Relaxed structures from a DFT study of interstitial O at the Σ5 (310)[001] symmetric tilt grain boundary in rock-salt TiN

They can include metastable forms and reference structures, such as a clean host or a free molecule. Learned potentials proposed many of the starting structures, and made any amorphous part.

A periodic cell (76 N, 1 O and 76 Ti atoms), relaxed in r2SCAN with the first 16 atoms held:
153
Lattice="4.2322 6.6917 0 -4.2322 6.6917 0 0 0 26.7021" pbc="T T T"
N -2.116 6.313 0.647
N 2.116 6.313 0.647
Ti 0 6.265 0.688
Ti 0 12.957 0.688
Ti -2.116 4.108 1.06
Ti 2.116 4.109 1.06
N 0 4.242 1.181
N 0 10.934 1.181
N 0 0.896 25.522
N 0 7.588 25.522
Ti -2.116 7.455 25.643
Ti 2.116 7.455 25.643
Ti 0 2.919 26.014
Ti 0 9.611 26.014
N -2.116 9.66 26.055
N 2.116 9.659 26.055
Ti 0 2.35 2.111
N -2.116 9.005 2.074
Ti -0.001 9.045 2.12
N 2.116 9.005 2.074
N 0 0.29 2.574
Ti -2.118 7.006 2.567
N 0 6.983 2.571
Ti 2.118 7.007 2.567
N -2.117 4.957 3.248
N 2.117 4.957 3.248
Ti 0 4.966 3.255
Ti 0 11.659 3.257
N 0 2.952 3.98
N 0 9.648 3.992
Ti -2.115 9.662 4.015
Ti 2.115 9.662 4.015
Ti 0 0.891 4.604
N -2.115 7.617 4.625
Ti 0 7.585 4.599
N 2.116 7.617 4.625
Ti -2.117 5.622 5.302
N 0 5.599 5.275
Ti 2.116 5.622 5.302
N 0 12.29 5.294
N -2.118 3.596 5.97
Ti 0 3.579 5.967
N 2.118 3.596 5.97
Ti 0 10.275 5.96
N 0 1.57 6.624
Ti -2.115 8.265 6.636
N 0 8.278 6.638
Ti 2.115 8.265 6.636
N -2.117 6.249 7.285
N 2.117 6.249 7.285
Ti 0 6.284 7.277
Ti 0 12.973 7.33
Ti -2.129 4.217 7.927
N 0 4.227 7.91
Ti 2.129 4.217 7.927
N 0 10.945 7.981
Ti 0 2.225 8.653
N -2.115 8.92 8.665
N 2.115 8.92 8.665
Ti 0 8.967 8.689
N 0 6.908 9.243
N 0 0.207 9.322
Ti -2.115 6.856 9.289
Ti 2.115 6.856 9.289
Ti -0.001 4.815 9.837
N -2.122 4.875 9.936
N 2.122 4.875 9.936
Ti 0 11.573 9.977
N 0 2.875 10.713
Ti -2.116 9.626 10.75
N 0 9.624 10.761
Ti 2.117 9.626 10.751
Ti 0 7.581 11.149
Ti 0.001 0.838 11.213
N -2.089 7.526 11.247
N 2.089 7.526 11.247
O 0.001 5.595 11.548
N 0.001 12.455 12.293
Ti -1.913 5.951 12.563
Ti 1.914 5.952 12.564
N -2.111 3.686 12.68
Ti 0.001 3.678 12.719
N 2.111 3.687 12.68
Ti 0 10.458 12.656
N 0 5.368 13.717
Ti 0 0.599 14.096
N -2.122 7.233 14.087
N 2.122 7.233 14.087
Ti -0.001 7.258 14.23
Ti -2.1 9.39 14.495
Ti 2.099 9.39 14.495
N 0 2.569 14.589
N 0 9.338 14.59
Ti 0 4.506 15.444
N -2.125 4.491 15.499
N 2.125 4.492 15.499
Ti -0.001 11.155 15.555
Ti -2.149 6.487 16.04
Ti 2.148 6.488 16.04
N 0 13.201 15.987
N 0 6.535 16.117
Ti 0 1.828 16.683
N -2.116 8.514 16.701
Ti 0 8.547 16.729
N 2.115 8.514 16.701
N 0 3.807 17.438
N 0 10.512 17.419
Ti -2.089 3.78 17.453
Ti 2.089 3.779 17.453
Ti 0 5.841 18.05
Ti 0 12.54 18.032
N -2.118 5.813 18.066
N 2.118 5.814 18.066
N 0 1.126 18.718
N 0 7.812 18.733
Ti -2.113 7.796 18.755
Ti 2.112 7.796 18.755
Ti 0 3.107 19.399
N -2.117 9.799 19.417
Ti 0 9.812 19.377
N 2.117 9.799 19.417
Ti -2.117 5.114 20.061
N 0 5.107 20.07
Ti 2.117 5.114 20.061
N 0 11.801 20.066
N -2.116 7.117 20.711
N 2.116 7.117 20.711
Ti 0 0.408 20.751
Ti 0 7.104 20.756
N 0 2.4 21.419
Ti -2.118 9.121 21.373
N 0 9.097 21.409
Ti 2.118 9.121 21.373
N -2.117 4.398 22.071
Ti 0 4.371 22.085
N 2.117 4.398 22.07
Ti 0 11.06 22.091
Ti -2.117 6.433 22.669
N 0 6.414 22.703
Ti 2.117 6.433 22.669
N 0 13.104 22.701
Ti 0 1.71 23.423
N -2.116 8.4 23.43
Ti 0 8.404 23.424
N 2.116 8.4 23.43
Ti -2.117 3.718 24.145
N 0 3.705 24.137
Ti 2.118 3.718 24.145
N 0 10.396 24.135
N -2.116 5.722 24.601
N 2.116 5.722 24.601
Ti 0.001 5.756 24.557
Ti 0 12.447 24.558

A periodic cell (76 N, 1 O and 76 Ti atoms), relaxed in r2SCAN with the first 16 atoms held:
153
Lattice="4.2322 6.6917 0 -4.2322 6.6917 0 0 0 26.7021" pbc="T T T"
N -2.116 6.313 0.647
N 2.116 6.313 0.647
Ti 0 6.265 0.688
Ti 0 12.957 0.688
Ti -2.116 4.108 1.06
Ti 2.116 4.109 1.06
N 0 4.242 1.181
N 0 10.934 1.181
N 0 0.896 25.522
N 0 7.588 25.522
Ti -2.116 7.455 25.643
Ti 2.116 7.455 25.643
Ti 0 2.919 26.014
Ti 0 9.611 26.014
N -2.116 9.66 26.055
N 2.116 9.659 26.055
Ti -0.005 2.401 2.145
N -2.123 9.058 2.101
Ti -0.008 9.093 2.146
N 2.11 9.059 2.102
N -0.007 0.347 2.57
N -0.007 7.04 2.569
Ti -2.125 7.053 2.56
Ti 2.111 7.053 2.561
N -2.126 5.04 3.276
Ti -0.011 5.041 3.277
N 2.107 5.04 3.276
Ti -0.008 11.735 3.276
N -0.012 3.049 4.006
N -0.012 9.742 4.003
Ti -2.128 9.762 4.036
Ti 2.105 9.76 4.035
Ti -0.014 1.002 4.613
N -2.131 7.724 4.634
Ti -0.015 7.695 4.619
N 2.102 7.724 4.637
N -0.015 5.72 5.289
Ti -2.131 5.752 5.343
Ti 2.097 5.753 5.336
N -0.017 12.416 5.297
N -2.135 3.743 5.996
Ti -0.023 3.724 5.963
N 2.098 3.743 5.994
Ti -0.014 10.418 5.953
N -0.022 1.735 6.646
Ti -2.136 8.427 6.646
N -0.021 8.424 6.643
Ti 2.095 8.432 6.65
N -2.138 6.418 7.291
Ti -0.019 6.424 7.309
N 2.088 6.418 7.287
Ti -0.033 13.127 7.328
Ti 2.095 4.407 7.948
Ti -2.143 4.412 7.952
N -0.027 4.434 7.99
N -0.023 11.121 7.978
N 2.092 9.119 8.649
Ti -0.014 2.463 8.691
N -2.145 9.117 8.659
Ti -0.039 9.149 8.67
Ti -2.135 7.068 9.222
Ti 2.07 7.062 9.245
N -0.034 0.433 9.291
N -0.042 7.113 9.286
N -2.142 5.134 10.032
Ti -0.047 5.119 10.021
N 2.085 5.116 10.01
Ti -0.005 11.845 9.998
N -0.023 9.84 10.604
N -0.018 3.106 10.737
Ti 2.11 9.804 10.677
Ti -2.164 9.892 10.662
O -2.197 7.737 11.136
Ti -0.115 1.062 11.164
N 2.092 7.786 11.216
Ti 0.039 7.798 11.28
N -0.024 5.864 12.123
N -0.018 12.628 12.114
Ti -2.147 5.891 12.271
Ti 2.091 5.987 12.272
Ti -0.041 10.537 12.486
Ti -0.003 3.876 12.627
N 2.071 3.893 12.635
N -2.161 3.809 12.687
N -0.448 8.621 12.869
N -2.136 6.946 14.02
N 2.118 7.045 14.018
Ti 0.002 7.079 14.03
Ti 0.015 0.385 14.054
Ti -1.925 9.221 14.187
Ti 2.121 9.299 14.33
N 0.046 2.396 14.507
N 0.122 9.008 14.977
N -2.089 4.246 15.488
Ti 0.063 4.226 15.509
N 2.168 4.229 15.46
Ti 0.023 10.889 15.563
Ti -2.106 6.285 15.963
N 0.029 6.259 15.997
Ti 2.151 6.302 15.958
N 0.022 12.984 15.954
Ti 0.038 1.586 16.685
N -2.095 8.264 16.723
N 2.164 8.271 16.731
Ti 0.014 8.243 16.757
Ti -2.067 3.559 17.432
N 0.032 3.597 17.393
Ti 2.134 3.553 17.418
N 0.027 10.294 17.442
N -2.09 5.614 18.041
Ti 0.03 5.634 18.04
N 2.144 5.615 18.035
Ti 0.019 12.357 18.021
N 0.025 0.943 18.71
Ti -2.092 7.598 18.764
N 0.027 7.617 18.753
Ti 2.142 7.602 18.758
Ti 0.025 2.954 19.37
N -2.094 9.626 19.412
N 2.139 9.627 19.415
Ti 0.019 9.65 19.401
N 0.021 4.948 20.067
Ti -2.099 4.952 20.06
Ti 2.139 4.952 20.06
N 0.019 11.65 20.059
Ti 0.018 0.265 20.739
N -2.099 6.973 20.718
Ti 0.02 6.954 20.738
N 2.136 6.973 20.717
N 0.017 2.277 21.404
Ti -2.102 8.993 21.387
N 0.016 8.97 21.415
Ti 2.133 8.994 21.387
N -2.103 4.292 22.073
Ti 0.014 4.26 22.091
N 2.13 4.292 22.072
Ti 0.014 10.952 22.093
Ti -2.104 6.337 22.676
N 0.011 6.319 22.712
Ti 2.127 6.337 22.677
N 0.011 13.013 22.705
Ti 0.009 1.637 23.438
N -2.108 8.32 23.445
Ti 0.01 8.328 23.439
N 2.126 8.32 23.445
N 0.007 3.648 24.127
Ti -2.108 3.67 24.135
Ti 2.122 3.67 24.133
N 0.007 10.34 24.129
N -2.11 5.672 24.619
Ti 0.007 5.708 24.58
N 2.122 5.671 24.619
Ti 0.007 12.401 24.574

A periodic cell (76 N and 76 Ti atoms), relaxed in r2SCAN with the first 16 atoms held:
152
Lattice="4.2322 6.6917 0 -4.2322 6.6917 0 0 0 26.7021" pbc="T T T"
N -2.116 6.313 0.647
N 2.116 6.313 0.647
Ti 0 6.265 0.688
Ti 0 12.957 0.688
Ti -2.116 4.108 1.06
Ti 2.116 4.109 1.06
N 0 4.242 1.181
N 0 10.934 1.181
N 0 0.896 25.522
N 0 7.588 25.522
Ti -2.116 7.455 25.643
Ti 2.116 7.455 25.643
Ti 0 2.919 26.014
Ti 0 9.611 26.014
N -2.116 9.66 26.055
N 2.116 9.659 26.055
N -2.115 9.053 2.115
N 2.117 9.054 2.116
Ti 0.001 2.396 2.159
Ti -0.001 9.088 2.159
N 0.002 0.338 2.582
Ti -2.116 7.045 2.574
N 0 7.029 2.581
Ti 2.117 7.041 2.579
N -2.116 5.028 3.299
Ti -0.002 5.029 3.297
N 2.118 5.026 3.293
Ti 0.004 11.723 3.295
N 0.001 3.031 4.028
N 0.001 9.723 4.024
Ti -2.116 9.746 4.057
Ti 2.119 9.739 4.058
Ti 0 0.979 4.641
Ti 0.002 7.671 4.644
N -2.115 7.704 4.66
N 2.117 7.703 4.655
N 0.002 5.694 5.322
N 0 12.389 5.327
Ti -2.115 5.725 5.36
Ti 2.116 5.727 5.353
N -2.115 3.718 6.031
Ti 0.007 3.694 5.997
N 2.119 3.712 6.034
Ti -0.003 10.389 5.984
N 0.003 1.702 6.679
Ti -2.116 8.386 6.68
N 0.001 8.394 6.675
Ti 2.122 8.395 6.67
N -2.116 6.38 7.338
N 2.116 6.364 7.317
Ti 0.004 6.388 7.353
Ti -0.003 13.093 7.365
Ti 2.127 4.342 8.03
Ti -2.123 4.37 8.01
N 0.002 4.385 8.034
N 0.002 11.08 8.026
Ti 0.03 2.403 8.729
N -2.111 9.068 8.721
Ti -0.022 9.098 8.71
N 2.122 9.082 8.674
N -0.007 0.367 9.332
Ti -2.102 7.034 9.268
N 0.002 7.042 9.303
Ti 2.102 7.057 9.252
N 2.113 5.038 10.058
N -2.114 5.095 10.081
Ti 0.021 5.054 10.071
Ti -0.002 11.795 10.077
N 0.043 9.824 10.649
Ti 2.132 9.786 10.719
N 0.025 3.046 10.779
Ti -2.077 9.644 10.895
Ti -0.164 1.024 11.188
Ti 0.112 7.727 11.204
N 2.115 7.74 11.219
N -0.031 5.823 12.137
N -0.009 12.553 12.154
Ti -2.155 5.776 12.26
Ti 2.091 5.921 12.288
N -0.99 8.521 12.533
Ti -0.038 10.366 12.638
N -2.143 3.745 12.71
Ti -0.002 3.806 12.662
N 2.063 3.961 12.719
Ti -0.098 7.145 13.928
Ti 0.013 0.384 14.002
N -2.18 6.906 14.02
N 2.089 7.08 13.98
Ti -2.071 9.161 14.142
Ti 2.119 9.267 14.403
N 0.024 2.423 14.515
N 0.033 9.147 14.669
N 2.117 4.298 15.448
N -2.12 4.298 15.472
Ti 0.044 4.287 15.496
Ti -0.04 10.974 15.532
Ti -2.122 6.318 15.944
N -0.006 6.324 15.921
Ti 2.094 6.349 15.888
N -0.017 13.028 15.928
Ti 0.005 1.632 16.63
Ti -0.005 8.317 16.647
N 2.118 8.338 16.64
N -2.12 8.321 16.658
Ti -2.108 3.618 17.392
N 0 3.643 17.367
Ti 2.107 3.602 17.386
N -0.005 10.337 17.382
N -2.118 5.662 18.011
Ti 0.002 5.701 17.998
N 2.11 5.669 18
Ti -0.013 12.394 18
N -0.002 0.986 18.672
Ti -2.12 7.645 18.717
N -0.002 7.673 18.679
Ti 2.116 7.653 18.71
Ti 0.002 2.992 19.338
Ti -0.007 9.687 19.342
N -2.118 9.667 19.376
N 2.114 9.668 19.378
Ti -2.118 4.99 20.023
N 0 4.99 20.031
Ti 2.113 4.992 20.024
N -0.005 11.684 20.031
Ti -0.003 0.301 20.709
N -2.118 7.009 20.682
Ti -0.001 6.993 20.705
N 2.114 7.011 20.676
N -0.001 2.31 21.377
Ti -2.117 9.027 21.352
N -0.001 9.002 21.379
Ti 2.114 9.028 21.353
N -2.117 4.319 22.048
N 2.115 4.32 22.047
Ti -0.001 4.289 22.065
Ti -0.001 10.98 22.066
Ti -2.117 6.363 22.65
Ti 2.115 6.364 22.649
N -0.001 6.347 22.68
N -0.001 13.038 22.68
Ti -0.002 1.659 23.415
N -2.117 8.344 23.418
N 2.115 8.345 23.419
Ti 0 8.351 23.416
Ti -2.116 3.681 24.124
N -0.001 3.664 24.116
Ti 2.115 3.681 24.123
N -0.001 10.356 24.116
N -2.116 5.69 24.596
Ti 0 5.725 24.554
N 2.115 5.69 24.595
Ti 0 12.416 24.554

A periodic cell (76 N, 1 O and 76 Ti atoms), relaxed in r2SCAN with the first 16 atoms held:
153
Lattice="4.2322 6.6917 0 -4.2322 6.6917 0 0 0 26.7021" pbc="T T T"
N -2.116 6.313 0.647
N 2.116 6.313 0.647
Ti 0 6.265 0.688
Ti 0 12.957 0.688
Ti -2.116 4.108 1.06
Ti 2.116 4.109 1.06
N 0 4.242 1.181
N 0 10.934 1.181
N 0 0.896 25.522
N 0 7.588 25.522
Ti -2.116 7.455 25.643
Ti 2.116 7.455 25.643
Ti 0 2.919 26.014
Ti 0 9.611 26.014
N -2.116 9.66 26.055
N 2.116 9.659 26.055
Ti 0 2.407 2.145
N -2.115 9.064 2.102
Ti -0.001 9.099 2.146
N 2.115 9.064 2.102
N 0 0.355 2.57
N 0 7.05 2.571
Ti -2.118 7.06 2.554
Ti 2.118 7.06 2.554
N -2.116 5.05 3.272
Ti 0 5.049 3.275
N 2.116 5.05 3.272
Ti 0 11.751 3.28
N 0 3.062 4.004
Ti -2.121 9.772 4.032
N 0 9.757 3.996
Ti 2.12 9.772 4.032
Ti 0 1.019 4.614
N -2.118 7.737 4.63
Ti 0 7.72 4.647
N 2.119 7.737 4.63
N 0 5.739 5.283
Ti -2.113 5.767 5.327
Ti 2.113 5.767 5.327
N 0 12.438 5.298
Ti 0 10.448 5.943
N -2.115 3.765 5.993
Ti 0 3.755 5.951
N 2.115 3.765 5.993
N 0 1.756 6.639
N 0 8.442 6.628
Ti -2.13 8.452 6.641
Ti 2.131 8.452 6.641
N -2.115 6.442 7.289
Ti 0 6.436 7.305
N 2.115 6.441 7.289
Ti 0 13.139 7.325
Ti -2.144 4.437 7.958
Ti 2.144 4.437 7.958
N 0 4.456 7.981
N 0 11.142 7.982
Ti 0 9.131 8.554
Ti 0 2.487 8.668
N -2.109 9.153 8.651
N 2.109 9.153 8.651
N 0 0.469 9.284
Ti -2.075 7.122 9.256
N 0 7.147 9.27
Ti 2.075 7.122 9.256
N -2.129 5.147 10.006
N 2.129 5.147 10.006
Ti 0 5.159 9.997
Ti 0 11.932 9.989
O 0 9.87 10.544
N 0 3.157 10.731
Ti -2.227 9.825 10.689
Ti 2.227 9.824 10.689
Ti 0.001 1.109 11.155
N -2.115 7.835 11.204
N 2.115 7.835 11.204
Ti 0 7.765 11.283
N 0 5.91 12.117
N 0 12.692 12.119
Ti -2.139 6.038 12.229
Ti 2.14 6.038 12.229
Ti 0.001 10.658 12.504
N -2.121 3.903 12.614
N 2.121 3.903 12.614
Ti 0 3.961 12.628
N 0.001 8.738 12.92
N -2.11 7.041 14.024
N 2.11 7.04 14.024
Ti -0.001 0.428 14.059
Ti -0.001 7.078 14.05
Ti -1.876 9.287 14.155
Ti 1.876 9.287 14.156
N 0 2.413 14.448
N -0.001 8.955 15.072
N -2.136 4.203 15.461
Ti -0.001 4.193 15.484
N 2.135 4.204 15.462
Ti 0 10.889 15.546
N 0 12.974 15.944
N 0 6.226 16.005
Ti -2.134 6.282 15.958
Ti 2.133 6.281 15.958
Ti 0 1.563 16.71
N -2.13 8.232 16.766
Ti 0.001 8.207 16.798
N 2.13 8.233 16.766
Ti -2.103 3.526 17.415
Ti 2.102 3.525 17.415
N 0 3.571 17.383
N 0 10.27 17.458
N -2.119 5.588 18.038
Ti 0 5.591 18.042
N 2.119 5.588 18.037
Ti 0 12.333 18.018
N 0 0.919 18.719
Ti -2.115 7.573 18.774
N 0 7.586 18.783
Ti 2.114 7.573 18.774
Ti 0 2.936 19.371
N -2.117 9.605 19.416
Ti 0 9.634 19.418
N 2.117 9.605 19.416
Ti -2.12 4.932 20.063
N 0 4.926 20.073
Ti 2.119 4.932 20.063
N 0 11.631 20.063
Ti 0 0.244 20.743
Ti 0 6.931 20.749
N -2.118 6.953 20.729
N 2.118 6.953 20.729
N 0 2.26 21.408
Ti -2.116 8.977 21.394
N 0 8.952 21.424
Ti 2.117 8.976 21.394
Ti 0 4.245 22.096
N -2.117 4.277 22.076
N 2.116 4.277 22.076
Ti 0 10.939 22.101
Ti -2.116 6.322 22.683
N 0 6.304 22.723
Ti 2.116 6.322 22.683
N 0 13 22.71
Ti 0 1.626 23.444
Ti 0 8.318 23.444
N -2.117 8.309 23.451
N 2.117 8.309 23.451
N 0 3.64 24.128
Ti -2.114 3.663 24.136
Ti 2.114 3.663 24.136
N 0 10.332 24.13
N -2.116 5.663 24.625
Ti 0.001 5.699 24.588
N 2.116 5.663 24.625
Ti 0.001 12.393 24.58

A periodic cell (76 N and 76 Ti atoms), relaxed in r2SCAN with the first 16 atoms held:
152
Lattice="4.2322 6.6917 0 -4.2322 6.6917 0 0 0 26.7021" pbc="T T T"
N -2.116 6.313 0.647
N 2.116 6.313 0.647
Ti 0 6.265 0.688
Ti 0 12.957 0.688
Ti -2.116 4.108 1.06
Ti 2.116 4.109 1.06
N 0 4.242 1.181
N 0 10.934 1.181
N 0 0.896 25.522
N 0 7.588 25.522
Ti -2.116 7.455 25.643
Ti 2.116 7.455 25.643
Ti 0 2.919 26.014
Ti 0 9.611 26.014
N -2.116 9.66 26.055
N 2.116 9.659 26.055
Ti 0 2.404 2.145
N -2.114 9.061 2.1
Ti -0.001 9.097 2.143
N 2.114 9.061 2.1
N 0 0.351 2.574
N 0 7.046 2.575
Ti -2.118 7.058 2.556
Ti 2.118 7.058 2.556
N -2.117 5.044 3.273
Ti 0 5.045 3.276
N 2.117 5.044 3.273
Ti 0 11.745 3.277
N 0 3.057 4.006
Ti -2.12 9.763 4.034
N 0 9.751 4.001
Ti 2.12 9.764 4.034
Ti 0 1.011 4.613
N -2.118 7.73 4.637
Ti 0 7.709 4.637
N 2.118 7.731 4.637
N 0 5.732 5.287
Ti -2.111 5.759 5.326
Ti 2.111 5.759 5.326
N 0 12.428 5.297
Ti 0 3.746 5.952
N -2.114 3.757 5.997
N 2.115 3.757 5.997
Ti 0 10.437 5.97
N 0 1.741 6.64
N 0 8.426 6.632
Ti -2.127 8.447 6.656
Ti 2.127 8.447 6.656
N -2.116 6.431 7.293
Ti 0 6.43 7.317
N 2.117 6.431 7.293
Ti 0 13.113 7.336
Ti -2.148 4.424 7.96
N 0 4.444 7.98
Ti 2.149 4.423 7.96
N 0 11.121 8
Ti 0 9.118 8.566
Ti 0 2.475 8.655
N -2.111 9.137 8.659
N 2.111 9.137 8.659
N 0 0.447 9.296
Ti -2.092 7.094 9.273
N 0 7.134 9.273
Ti 2.093 7.094 9.273
N -2.12 5.138 9.996
Ti 0 5.148 9.989
N 2.12 5.138 9.996
Ti 0 11.885 9.984
N 0 3.158 10.739
Ti -2.226 9.823 10.669
Ti 2.227 9.822 10.669
Ti 0.001 1.114 11.16
N -2.118 7.833 11.204
N 2.118 7.833 11.204
Ti 0.001 7.759 11.257
N 0.001 5.926 12.123
N 0.001 12.712 12.126
Ti -2.14 6.053 12.243
Ti 2.141 6.053 12.243
Ti 0.001 10.694 12.527
N -2.122 3.921 12.606
N 2.122 3.921 12.606
Ti 0.001 3.971 12.631
N 0 8.796 12.862
N -2.108 7.067 14.019
Ti 0 7.111 14.039
N 2.109 7.067 14.019
Ti -0.001 0.452 14.06
Ti -1.897 9.305 14.139
Ti 1.897 9.305 14.14
N 0 2.434 14.444
N -0.001 8.969 15.041
N -2.134 4.219 15.456
Ti -0.001 4.215 15.475
N 2.134 4.219 15.456
Ti 0 10.901 15.529
Ti -2.135 6.297 15.95
Ti 2.134 6.296 15.95
N 0 12.989 15.939
N 0 6.244 15.996
Ti 0 1.581 16.711
N -2.129 8.246 16.76
Ti 0.001 8.219 16.779
N 2.129 8.246 16.76
Ti -2.105 3.539 17.408
Ti 2.104 3.539 17.407
N 0 3.587 17.375
N 0 10.285 17.447
N -2.119 5.601 18.031
Ti 0 5.605 18.032
N 2.119 5.601 18.031
Ti 0 12.346 18.007
N 0 0.93 18.713
Ti -2.113 7.586 18.767
N 0 7.599 18.772
Ti 2.112 7.586 18.767
Ti 0 2.946 19.366
N -2.117 9.617 19.409
Ti 0 9.645 19.409
N 2.117 9.617 19.409
Ti -2.12 4.943 20.058
N 0 4.938 20.066
Ti 2.12 4.943 20.058
N 0 11.641 20.057
Ti 0 0.254 20.738
Ti 0 6.942 20.745
N -2.118 6.962 20.723
N 2.117 6.963 20.723
N 0 2.269 21.404
Ti -2.117 8.986 21.386
N 0 8.961 21.418
Ti 2.117 8.986 21.386
N -2.117 4.284 22.072
Ti 0 4.253 22.091
N 2.116 4.284 22.071
Ti 0 10.946 22.096
Ti -2.116 6.329 22.678
N 0 6.311 22.718
Ti 2.116 6.329 22.678
N 0 13.007 22.705
Ti 0 1.632 23.44
N -2.117 8.315 23.446
Ti 0 8.324 23.439
N 2.117 8.316 23.446
N 0 3.644 24.127
Ti -2.114 3.666 24.134
Ti 2.114 3.666 24.134
N 0 10.337 24.129
N -2.116 5.667 24.621
Ti 0.001 5.704 24.583
N 2.116 5.667 24.621
Ti 0 12.398 24.576

A periodic cell (76 N, 1 O and 76 Ti atoms), relaxed in r2SCAN with the first 16 atoms held:
153
Lattice="4.2322 6.6917 0 -4.2322 6.6917 0 0 0 26.7021" pbc="T T T"
N -2.116 6.313 0.647
N 2.116 6.313 0.647
Ti 0 6.265 0.688
Ti 0 12.957 0.688
Ti -2.116 4.108 1.06
Ti 2.116 4.109 1.06
N 0 4.242 1.181
N 0 10.934 1.181
N 0 0.896 25.522
N 0 7.588 25.522
Ti -2.116 7.455 25.643
Ti 2.116 7.455 25.643
Ti 0 2.919 26.014
Ti 0 9.611 26.014
N -2.116 9.66 26.055
N 2.116 9.659 26.055
Ti 0.006 2.397 2.143
N -2.109 9.054 2.099
Ti 0.007 9.088 2.142
N 2.123 9.054 2.099
N 0.008 0.343 2.57
N 0.008 7.034 2.571
Ti 2.123 7.05 2.562
Ti -2.108 7.051 2.561
N -2.106 5.031 3.271
Ti 0.01 5.037 3.276
N 2.126 5.031 3.272
Ti 0.011 11.726 3.274
N 0.013 3.042 4.001
N 0.013 9.732 4.004
Ti 2.128 9.75 4.035
Ti -2.103 9.751 4.035
Ti 0.017 0.993 4.62
N -2.099 7.713 4.632
Ti 0.016 7.684 4.615
N 2.131 7.713 4.634
Ti -2.099 5.738 5.329
N 0.019 5.714 5.296
Ti 2.136 5.74 5.33
N 0.017 12.401 5.289
N -2.095 3.732 5.997
Ti 0.02 3.715 5.954
N 2.136 3.731 5.994
Ti 0.022 10.406 5.961
N 0.024 1.718 6.64
Ti -2.094 8.413 6.641
N 0.024 8.411 6.646
Ti 2.14 8.413 6.642
N -2.091 6.4 7.285
Ti 0.028 6.415 7.325
N 2.144 6.402 7.289
Ti 0.029 13.101 7.317
Ti -2.087 4.393 7.959
N 0.027 4.415 7.978
Ti 2.142 4.392 7.953
N 0.028 11.108 7.987
N -2.084 9.104 8.649
Ti 0.026 2.448 8.659
Ti 0.033 9.14 8.681
N 2.143 9.103 8.653
N 0.037 0.398 9.272
Ti -2.09 7.061 9.25
N 0.035 7.103 9.288
Ti 2.164 7.063 9.256
N -2.086 5.095 10.02
Ti 0.032 5.126 9.994
N 2.151 5.098 10.006
Ti 0.029 11.785 10.011
N 0.029 3.125 10.614
Ti -2.062 9.778 10.69
N 0.033 9.782 10.731
Ti 2.135 9.761 10.704
Ti 0.052 1.037 11.223
N -2.05 7.74 11.17
Ti 0.032 7.726 11.161
N 2.162 7.762 11.209
N 0.03 5.906 12.116
N 0.029 12.535 12.131
Ti -2.079 5.973 12.224
Ti 2.147 6.003 12.262
Ti 0.018 3.874 12.498
N 2.156 3.86 12.634
Ti 0.025 10.556 12.618
N -2.07 3.751 12.695
O 0.402 1.925 12.841
N -2.113 6.988 14.024
N 2.117 7.066 14.012
Ti -0.014 0.428 14.075
Ti -0.016 7.085 14.06
Ti -2.263 9.274 14.207
Ti 2.09 9.306 14.38
N -0.063 9.104 14.506
N -0.106 2.324 14.967
N 2.066 4.243 15.46
N -2.147 4.276 15.494
Ti -0.063 10.938 15.512
Ti -0.028 4.214 15.554
Ti -2.131 6.303 15.957
N -0.026 6.31 15.956
Ti 2.08 6.318 15.96
N -0.031 12.976 15.995
N -2.14 8.282 16.732
Ti -0.043 8.295 16.691
N 2.063 8.294 16.721
Ti -0.022 1.58 16.771
Ti -2.164 3.582 17.439
N -0.031 3.621 17.44
Ti 2.092 3.573 17.426
N -0.035 10.307 17.395
N -2.145 5.632 18.044
N 2.086 5.633 18.034
Ti -0.022 5.679 18.018
Ti -0.033 12.349 18.029
N -0.028 7.65 18.711
N -0.029 0.941 18.757
Ti -2.14 7.613 18.764
Ti 2.084 7.619 18.757
Ti -0.021 2.973 19.402
N -2.141 9.641 19.413
N 2.09 9.641 19.416
Ti -0.028 9.662 19.371
Ti -2.138 4.964 20.065
N -0.022 4.972 20.059
Ti 2.093 4.965 20.062
N -0.023 11.654 20.066
Ti -0.022 0.275 20.737
N -2.135 6.984 20.719
Ti -0.02 6.968 20.74
N 2.094 6.985 20.715
N -0.018 2.288 21.416
Ti -2.132 9.004 21.386
N -0.018 8.98 21.404
Ti 2.097 9.005 21.385
N -2.131 4.301 22.074
Ti -0.015 4.269 22.093
N 2.1 4.301 22.072
Ti -0.016 10.96 22.094
Ti -2.128 6.345 22.676
N -0.013 6.329 22.705
Ti 2.104 6.345 22.676
N -0.012 13.018 22.711
Ti -0.011 1.641 23.439
N -2.126 8.327 23.443
Ti -0.01 8.335 23.437
N 2.106 8.326 23.443
Ti -2.124 3.675 24.134
N -0.008 3.653 24.13
Ti 2.11 3.674 24.133
N -0.008 10.344 24.128
N -2.123 5.676 24.618
Ti -0.006 5.713 24.574
N 2.109 5.676 24.617
Ti -0.007 12.403 24.579
